Task: estimate the PBEsol result for the band of the O-H stretch of weakly hydrogen-bonded OH bonded to Si (4 modes per cell) at the reacting site after the step O-H* + MoOCl4 → O-MoOCl3* + HCl on α-cristobalite SiO2(101) surface with 4.9 single silanol groups per nm² (A_cell = 1.6 nm²) (remark: not checked against measurements; the product may have lower forms).
Answer: integrated IR absorption intensity per cell, polarised along the surface normal 150 km/mol

Task: estimate the PBEsol result for the band of the wag of NH2 bonded to Si (4 modes per cell) at the reacting site before the step N-H* + MoO2Cl2 → N-MoO2Cl* + HCl on Si(100)-(2×1) surface made up of H–Si–Si–NH2 dimers with all NH2 groups on one side of the row (A_cell = 1.2 nm²) (remark: not checked against measurements; rough, from few k-points).
Answer: absolute IR intensity A per cell (E ∥ surface, both directions summed) 890 km/mol

Q: What does PBEsol give for the band of the bend of OH bonded to Ga (the lower in wavenumber of 2 such; one mode per cell) at the reacting site before the step O-H* + WF6 → O-WF5* + HF on a-InGaZnO4 surface at a coverage of 6.9 OH/nm² (A_cell = 1.2 nm²) (remark: not checked against measurements; one small patch, and a learned potential made the glass; rough, from few k-points)?
A: The absolute IR intensity A per cell (E ∥ surface, both directions summed) is 87 km/mol.

Task: estimate the rev-vdW-DF2 result for the band of the Si-O stretch of O bonded to two Al and Si (one mode per cell) at the reacting site after the step O-H* + O-SiMe2(NMe2)* → (O)2SiMe2* + HNMe2 (earlier: SiMe2(NMe2)2 binds at O-H and loses NMe2 as HNMe2) on hydroxyl-terminated α-Al2O3(0001) (15.3 μ-OH/nm²) (A_cell = 1.4 nm²) (remark: not checked against measurements; the product may have lower forms).
Answer: integrated IR absorption intensity per cell, polarised along the surface normal 130 km/mol